DFT results

Within r2SCAN+rVV10, K3CePu2S6 (space group C2/m) is found to have an effective mass of electrons of 14.00 mₑ.

C11H17Cl3O4 (space group P21) was studied in r2SCAN+rVV10, where its effective mass of electrons equals 6.40 mₑ.